DFT results

According to DFT (PBE), Ni2PCl in P-4m2 (+2% biaxial strain in the (001) plane) has a lattice parameter a of 3.171 Å, a lattice constant c of 6.499 Å, a density ρ of 4.670 g cm⁻³, an average distance from each atom to its closest neighbor of 2.222 Å, a minimum distance from Cl to its nearest neighbors of 2.374 Å and a first-shell Cl bond distance (max.) of 2.374 Å.
At the DFT-LDA level, orthorhombic CdPbCs2Br6 in Pmm2 shows a first-shell Pb bond distance (max.) of 2.912 Å.